compound	symmetry	method	remark	net magnetization [μB per atom]
HoAgSiO4	Pnma	r2SCAN	4f moments left out	0.00
La2Y2Sn3Si	Amm2	r2SCAN	-	0.00